First-principles data

compound & theory & remark & zero-point correction to the barrier to pass through the sheet from where it lands [eV] \\
\hline
single N atom on free-standing graphene, divacancy with 4 rim C → O substitutions & r2SCAN+rVV10 & bonds of the sheet break open & -0.03 \\